Computed values

clean rutile TiO<sub>2</sub>(110), ordered monolayer of the phosphonic acid C11H25O4P (R-PO(OH)2 → RPO3H* + H*, R = 11-hydroxyundecyl, H* on a surface anion); r2SCAN+rVV10 on rev-vdW-DF2 geometries (remark: this kind of calculation missed its lab check; sensitive to the slab's thickness; at one density or more, not every molecule is bonded to the surface; at one density or more, protons moved, so the layer isn't quite the equation's product); surface density that minimises the energy per adsorbed molecule (2.61, 3.49 and 5.23 compared) 2.61 molecules/nm²